Computed values

Al1 Ir1 O6 Sc1 in P-31c
functional: r2SCAN
highest phonon frequency: 758 cm-1
mean phonon frequency: 413 cm-1
Debye temperature of the mean phonon frequency: 793 K
widest phonon gap: 26 cm-1
zero point energy: 76.8 meV/atom
isochoric specific heat at 298 K: 0.444 J/(g K)

In1 Sb1 Se3 in Pnma
functional: r2SCAN+rVV10
highest phonon frequency: 223 cm-1
mean phonon frequency: 123 cm-1
Debye temperature of the mean phonon frequency: 236 K
widest phonon gap: 0 cm-1
zero point energy: 22.9 meV/atom
isochoric specific heat at 298 K: 0.254 J/(g K)